Calculated properties

Task: estimate the r²SCAN result for the bismuth copper molybdenum oxide BiCuMo₂O₈ (P1, #1).
Answer: formation energy -1.75 eV per atom

Task: estimate the r²SCAN result for perovskite-type DyRh₃B.
Answer: formation energy -0.86 eV per atom

Q: What does r²SCAN give for the strontium magnesium germanide SrMg₄Ge₂ (P4₂/mnm, #136)?
A: The formation energy is -0.39 eV per atom.

Q: What does r²SCAN give for Li2HgS2 (C2/m)?
A: The formation energy is -0.96 eV per atom.

Task: estimate the r²SCAN result for Mg2PtAl6 (P-3m1).
Answer: formation energy -0.26 eV per atom

Task: estimate the r²SCAN+rVV10 result for C₂₀H₄₀Cl₂CoN₈O₆ (P1̄, #2).
Answer: formation energy -0.35 eV per atom

Task: estimate the r²SCAN result for intermetallic HfPt₄Al₃ (R3̄m, #166).
Answer: formation energy -1.06 eV per atom

Q: What does r²SCAN+rVV10 give for NH₄SbF₆ (C2/c, #15)?
A: The formation energy is -1.83 eV per atom.